Experimentally, TaC (Fm-3m) has a formation enthalpy of -144.1 kJ/mol (298 K). According to DFT-LDA, TaC (P63/mmc) (started as wurtzite) has a formation energy of -0.45 eV per atom.
At the PET-OMat-S (machine-learned potential) level, nickel monogermanide (P213, cubic) shows a formation energy of -0.17 eV per atom.
According to DFT-LDA, Sn5SeTe4 (C2/m) (remark: doubtful: it includes the strain energy of another functional's geometry) has a formation energy of -0.28 eV per atom.
At the RPBE level, InGaAlN3 (Cm, monoclinic) (remark: doubtful: it includes the strain energy of another functional's geometry) shows a formation energy of -0.46 eV per atom.
According to optB86b-vdW, NbMo3S8 (Pmm2, orthorhombic) (remark: doubtful: it includes the strain energy of another functional's geometry) has a formation energy of -1.08 eV per atom.
At the DFT-LDA level, InB7P8 (P-6m2, hexagonal) (remark: doubtful: it includes the strain energy of another functional's geometry) shows a formation energy of 0.28 eV per atom.
At the GGA-PBEsol level, BaVSe3 (P63/mmc) (spins ferromagnetic) (remark: doubtful: it includes the strain energy of another functional's geometry) shows a formation energy of -1.21 eV per atom.
At the GGA-PBEsol level, PbHfH6 (C2/m, monoclinic) (remark: doubtful: it includes the strain energy of another functional's geometry) shows a formation energy of 0.02 eV per atom.
According to revPBE, RuMoN2 (P-3m1, trigonal) has a formation energy of 0.07 eV per atom.
At the r2SCAN meta-GGA level, HfNbCN (P-6m2) shows a formation energy of -1.10 eV per atom.
At the MACE-MPA-0 (machine-learned potential) level, Sn4SiC3 (P3m1) shows a formation energy of 1.03 eV per atom.
According to MACE-MPA-0 (machine-learned potential), ScNiZn2 (Fm-3m, cubic) has a formation energy of -0.31 eV per atom.
According to MACE-MPA-0 (machine-learned potential), CdTiCo6C2 (P4/mmm, tetragonal) has a formation energy of -0.08 eV per atom.
According to SevenNet-0 (machine-learned potential), NaLaHfNbO6 (F-43m, cubic) has a formation energy of -2.90 eV per atom.
According to vdW-DF-cx, PbAlSiH (P3m1, trigonal) has a formation energy of 0.20 eV per atom.
At the PBE+D3(BJ) level, Ge3SnC4 (P3m1, trigonal) shows a formation energy of 1.01 eV per atom.